Computed values

When tetragonal B5N4P (No. 82) (+1.6% uniaxial strain along [001]) is calculated with r2SCAN, the wavenumber of the lowest-lying optical phonon at the Brillouin zone centre (negative if imaginary) is 511.1 cm-1, the isotropic average of the lattice thermal conductivity tensor at 300 K is 161.4 W m⁻¹ K⁻¹, the lattice thermal conductivity perpendicular to the c axis at 300 K is 159.1 W m⁻¹ K⁻¹, the lattice thermal conductivity parallel to c (300 K) is 165.9 W m⁻¹ K⁻¹ and the Tr(κL)/3 at 300 K with zero isotopic mass variance is 186.0 W m⁻¹ K⁻¹.